Computed values

Compound & Space group & Case & Method & Typical Mo–Mo NN distance [angstrom] & Typical nearest-neighbor distance from Mo to Ru [angstrom] & Typical Ru–Ru NN distance [angstrom] \\
\hline
Ru & P63/mmc & randomly placed Mo atoms on Ru sites, 12.0 per 100 lattice sites & DFT-PBEsol & 2.72 & 2.62 & 2.62 \\